bixbyite scandium(III) oxide, ruthenium atom occupying a scandium lattice site, lattice site of multiplicity 8 and Wyckoff letter a, bonded to 6 O, bond lengths averaging 2.12 Å / HSE06 hybrid DFT / dNN(Ru–O) at q = -1 2.17 Å / Ru dopant offset from the lattice site at q = -1 0.00 Å / dNN(Ru–O) at q = -3 2.12 Å / Ru dopant offset from the lattice site at q = -3 0.33 Å
gas-phase ligand-exchange reaction RuF5 + SiH3N(CH3)2 → Ru(N(CH3)2)F4 + SiH3F / ωB97X-D3(BJ) / first reactant's reacting Ru–F bond length 1.83 Å / Mayer's bond order for the reacting ruthenium-fluorine bond in the first-listed reactant 0.89 / Ru partial charge in the first reactant (Hirshfeld scheme) 1.02 e / Si–N bond length (reacting bond, second reactant) 1.72 Å / Mayer bond index for the Si-N bond that reacts in the second reactant 1.11 / Si Hirshfeld charge (reactant 2) 0.34 e
non-crystalline In–Ga–Zn oxide with [In]:[Ga]:[Zn] = 1:4:1, O atom (neighbours Ga at 1.85 Å (which has 4 O), Ga at 1.87 Å (4 O), Ga at 1.91 Å (5 O); 2.41 Å from the defect) at an O vacancy (charge +2; the missing O was bonded to 1 In and 3 Ga; nearest metals Ga at 2.1 Å, Ga at 2.2 Å, Ga at 2.3 Å, In at 2.5 Å and Ga at 3.1 Å) / r2SCAN with half a core hole (remark: such values missed their lab check; a learned potential made the glass; includes a lasting rearrangement of the glass) / chemical shift of the O K absorption edge onset vs. the same atom with the defect absent 0.20 eV / centre-of-gravity shift of the O K-edge absorption spectrum with respect to the same atom in the defect-free cell -0.08 eV
regular Zn atom (as a self-trapping site) near the interface of amorphous Al2O3 on amorphous InGaZn4O7, 3.5 Å from interface 2 in a-InGaZn4O7, coordinated by 4 O / HSE06 hybrid DFT (remark: one site in one model) / M_tot (spin) for charge state 0 0.00 μB
cubic yttrium(III) oxide (Ia-3), aluminum atom occupying an yttrium lattice site complexed with a calcium atom occupying an yttrium lattice site, charge -1, on the Y site with 6 O at 2.25 to 2.33 Å, atom: O with 1 Al at 1.85 Å, 2 Y at 2.38 to 2.40 Å and 1 Ca at 2.57 Å, 1.8 Å from the defect / HSE06 ΔSCF on r2SCAN geometries (remark: such values missed their lab check) / O 1s core-level shift (CLS) referenced to the ideal bulk crystal -0.31 eV
vapor-phase ligand metathesis of SiH2F2 with BH3 giving SiH3F and BH2F / transition-state theory with Eckart tunneling on PW6B95-D3(BJ)//ωB97X-D3(BJ) (remark: not checked against measurements) / log10 of the high-pressure-limit rate constant (cm³ molecule⁻¹ s⁻¹) at 100 °C -18.7 / log10 of the high-pressure-limit rate constant (cm³ molecule⁻¹ s⁻¹) at 200 °C -17.5 / log10 of the high-pressure-limit rate constant (cm³ molecule⁻¹ s⁻¹) at 300 °C -16.7 / log10 of the high-pressure-limit rate constant (cm³ molecule⁻¹ s⁻¹) at 400 °C -16.2
wurtzite aluminium nitride, manganese atom occupying an aluminum lattice site, total magnetization (μB): 4 for q = 0, 5 for q = -1 / r2SCAN meta-GGA (remark: from an extrapolated curve; such barriers missed their lab check, and real ones can be far lower) / Eb,p (classical, CC diagram, q = -1 before capture) 0.63 eV
Ni2Al3 (P-3m1), cleavage on the (01-12) plane, D513 structure, cut between atomic planes 1.83 Å apart, with Ni and Al outermost on both sides / r2SCAN meta-GGA (remark: the indices depend on the axes' setting, which may be turned 180° about c from the usual one) / traction at a rigid opening displacement of 0.15 Å 14.5 GPa / traction at a rigid opening displacement of 0.3 Å 23.0 GPa / traction at a rigid opening displacement of 0.45 Å 27.2 GPa / traction at a rigid opening displacement of 0.6 Å 28.3 GPa / traction at a rigid opening displacement of 0.8 Å 26.6 GPa / traction at a rigid opening displacement of 1.05 Å 22.6 GPa